DFT results

| Formula | Space group | Functional | Mixing energy relative to AlP and AlSb in the F4̄3m structure [meV per atom] |
|---|---|---|---|
| Al₂SbP | P4̄m2, No. 115 | PBE | 74.44 |
| Al₄Sb₃P | P4̄3m, No. 215 | PBE | 50.27 |